DFT results

| Compound | Space group | Case | Functional | Result |
|---|---|---|---|---|
| TiGe | F-43m | - | PBE | calculated direct band gap 0.220 eV |
| trigonal SrSn2Si2 | P-3m1, no. 164 | under uniaxial strain of +2.25% in the [0001] direction, other dimensions fixed | PBE | average nearest-neighbor distance 2.853 Å; shortest Sn–X distance (X in the first shell) 2.732 Å; largest Sn–ligand distance in the first coordination shell 2.817 Å |